Compound  Space group  System  Method  Result
BaTe2  No. 140  start: r²SCAN, carriers: electrons  G0W0@r2SCAN  G0W0 electron effective mass along the lightest direction 0.36 m_e; me* (G0W0, heaviest direction) 1.84 m_e; assured DOS mass md* for electrons from G₀W₀ 1.82 m_e; electron complexity factor (G0W0) 7.3; assured n-type complexity factor calculated with G0W0 7.3
Mg2SnF6  No. 15  -  HSE06  heat of formation -3.2 eV atom⁻¹
kesterite Ag2ZnSiSe4  -  -  r2SCANh  theoretical Eg^dir 2.03 eV; theoretical band gap with SOC 1.98 eV; mass density 5.39 g/cm³; energy relative to competing phases 2 meV per atom
Cu4Si(121) surface  No. 87  -  r²SCAN  Ead (intact NH3, r2SCAN) -0.67 eV
Cd4TeSe3  No. 215  -  r2SCAN+rVV10  theoretical E_gap 0.9 eV
VCr2C2  No. 63  -  a learned potential, on slabs that it relaxed and DFT didn't  average surface energy of the equilibrium crystal shape from slabs relaxed with a machine-learned potential rather than DFT 2.76 J/m²; area fraction of the dominant facet family in the Wulff shape (MLIP-relaxed slabs, no DFT relaxation) 46 %; Wulff shape flatness (MLIP-relaxed slabs, no DFT relaxation) 1.04; elongation of the Wulff construction from slabs optimized with a machine learning interatomic potential but not with DFT 1.02; sphericity Ψ of the Wulff construction from slabs optimized with a machine-learned interatomic potential and not with DFT 0.91
LiCaBi  No. 62  -  r2SCAN+rVV10  theoretical Eg^dir 0.86 eV
La2Pd4Al3  Cmce  (010) surface  GGA-PBEsol  surface energy γ 1.2 J/m²